BaSn3O4 (P-3m1, trigonal) was studied in G0W0 with spin-orbit coupling, where its calculated E_gap equals 2.6 eV.
Within DFT (r2SCAN), Pb15Tm8SnSb8O48(1-10) surface (P1, triclinic) is found to have a γ_surf of 0.8 J m-2.
Pr2HgSi2(201) surface (P4/mbm, tetragonal) was studied in DFT (r2SCAN), where its γ_surf equals 0.9 J m-2.
CoBe3 (P4/mmm, tetragonal) was studied in DFT (r2SCAN), where its average formation energy E_f for a vacancy set equals 1.15 eV.
InSiS3 (P-31m) was studied in rev-vdW-DF2, where its mass per unit volume equals 3.62 g/cm³ and its signed distance to the hull of all other phases (positive above) equals 5 meV atom⁻¹.
La17Sn6ReO36(1-20) surface (P1, triclinic) was studied in DFT (r2SCAN) (remark: perhaps lowered by a distortion), where its γ_surf equals 0.7 J m-2.
Within DFT (r2SCAN), La3RhO6(21-34) surface (R-3, rhombohedral) is found to have a γ_surf of 1.0 J m-2.
Within DFT (r2SCAN), FeCo6 (C2/m, monoclinic) is found to have a ΔH_f of -0.1 eV per atom.
scheelite-type BaWO4 (I41/a, tetragonal) was studied in G0W0 with spin-orbit coupling, where its calculated E_gap equals 7.3 eV.
Within r2SCAN+U, Ni2FeSbO6 (R3, rhombohedral) is found to have a modulus of rigidity of 93 GPa and a Young's modulus (Y) of 241 GPa.
MgGa2GeN4 (Pmn21, orthorhombic) was studied in derived from a search for surface states (r2SCAN), where its surface-to-bulk band gap ratio (semilocal DFT) equals 89 %.
Pt15AlSi24 (P3m1, trigonal) was studied in DFT (r2SCAN), where its net magnetization equals 0.0 Bohr magnetons per atom.